We ran r²SCAN, from the Fermi surface on Y₂Pd₂In in #127 and found that its mean plasma frequency is 3.58 eV. We ran r²SCAN, from the Fermi surface on W₂GeAs₃ in #115 and found that its mean plasma frequency is 3.97 eV. We ran r²SCAN+rVV10, from the Fermi surface on LiMgIn in P63/mmc and found that its mean plasma frequency is 5.29 eV. When SrNb₄O₆ in #123 is calculated with r²SCAN, from the Fermi surface, the mean plasma frequency is 3.04 eV. When YRuCu in #62 is calculated with r²SCAN, from the Fermi surface, the mean plasma frequency is 1.63 eV. We ran r²SCAN+D4, from the Fermi surface on ZrGeSb in P4/nmm and found that its mean plasma frequency is 4.48 eV. When Pr₂PdGa₇ in #115 is calculated with PBEsol, from the Fermi surface, the mean plasma frequency is 3.62 eV. When L12 NbRu₃ is calculated with r²SCAN, from the Fermi surface, the mean plasma frequency is 7.86 eV. When B1 yttrium monosulphide is calculated with r²SCAN, from the Fermi surface, the mean plasma frequency is 6.93 eV. We ran r²SCAN+rVV10, from the Fermi surface on NbBe₂ in #194 and found that its mean plasma frequency is 3.39 eV. When Sr₃Si₄ in #71 is calculated with r²SCAN, from the Fermi surface, the mean plasma frequency is 3.07 eV. When ZrTaPt₆ in #194 is calculated with r²SCAN, from the Fermi surface, the mean plasma frequency is 2.54 eV. When KHf₃Te₆ in #164 is calculated with r²SCAN, from the Fermi surface, the mean plasma frequency is 2.37 eV. We ran r²SCAN, from the Fermi surface on Sc₅Ga₂Sb₂ in #64 and found that its mean plasma frequency is 1.21 eV. When CaAu₄Ge₂ in #12 is calculated with r²SCAN, from the Fermi surface, the mean plasma frequency is 4.14 eV. When Nb₂Si in #140 is calculated with r²SCAN, from the Fermi surface, the mean plasma frequency is 3.23 eV. We ran r²SCAN, from the Fermi surface on V₄CN in #12 and found that its mean plasma frequency is 4.10 eV. We ran r²SCAN, from the Fermi surface on ScPtAl in Pnma and found that its mean plasma frequency is 3.74 eV. When KSrNb₂O₆ in #123 is calculated with r²SCAN, from the Fermi surface, the mean plasma frequency is 3.82 eV. We ran r²SCAN, from the Fermi surface on CaCuSn in #194 and found that its mean plasma frequency is 5.19 eV. When Pt2Si in P-62m is calculated with r²SCAN, from the Fermi surface, the mean plasma frequency is 3.95 eV. We ran r²SCAN+rVV10, from the Fermi surface on Pt2Mo-type MoNi2 in Immm and found that its mean plasma frequency is 5.45 eV. In the lab, TiSi2 (Fddd) shows a plasma energy of 4.2 eV (optical). We ran r²SCAN, from the Fermi surface on C54 TiSi2 in Fddd and found that its mean plasma frequency is 5.33 eV. When Pt2AuZn4 in Cmmm is calculated with r²SCAN, from the Fermi surface, the mean plasma frequency is 5.88 eV.